At the r2SCAN level, the (20-3) surface of Ti9O2N8 (C2/m) shows a work function of 3.03 eV.